Computed values

| Formula | Space group | Theory | Volume [Å³ per atom] |
|---|---|---|---|
| tetragonal BeHCl | I-4m2, no. 119 | r2SCAN meta-GGA | 15.6 |
| monoclinic FeLi<sub>2</sub>O<sub>3</sub> | C2/m, no. 12 | r²SCAN+U | 8.3 |
| Ba3Ge2C6H3 | P3m1 | r2SCAN meta-GGA | 16.5 |
| monoclinic NiNa<sub>2</sub>P<sub>2</sub> | P2<sub>1</sub>/c, no. 14 | r2SCAN meta-GGA | 16.3 |
| monoclinic Zn<sub>5</sub>MgO<sub>6</sub> | Cm, no. 8 | r2SCAN meta-GGA | 11.8 |
| tetragonal BeIr<sub>2</sub>ThB | I4mm, no. 107 | r2SCAN meta-GGA | 15.2 |
| cubic Be<sub>2</sub>Ru | Fd-3m, no. 227 | r2SCAN meta-GGA | 9.5 |
| monoclinic ordered Cs<sub>0.5</sub>Rb<sub>0.5</sub>Br<sub>3</sub> | P2<sub>1</sub>/m, no. 11 | r2SCAN meta-GGA | 38.2 |